Simulation summary

Q: What does DFT-r2SCAN give for Hf4 Mg1 Zn5 (P4/mmm)?
A: The ΔH_f is -0.2 eV/atom.

Task: estimate the DFT-r2SCAN result for KTl2PdF6 (P21/c).
Answer: ΔH_f -2.0 eV/atom

Q: What does DFT-r2SCAN give for F4 K2 Pb1 (Pbam)?
A: The ΔH_f is -2.8 eV/atom.

Q: What does r²SCAN+rVV10 give for FrBiO2 (C2/c)?
A: The ΔH_f is -1.5 eV/atom.

Task: estimate the DFT-r2SCAN result for As1 N1 Ti3 (Cmcm).
Answer: ΔH_f -1.4 eV/atom

Task: estimate the DFT-r2SCAN result for Ag1 Ca1 Co1 Ge1 (P4/nmm).
Answer: ΔH_f -0.3 eV/atom

Task: estimate the DFT-r2SCAN result for Ag2 Ni1 Pt5 (I4/mmm).
Answer: ΔH_f 0.0 eV/atom

Task: estimate the DFT-r2SCAN result for Bi2 Mg1 Pt2 Zr1 (I-42d).
Answer: ΔH_f -0.8 eV/atom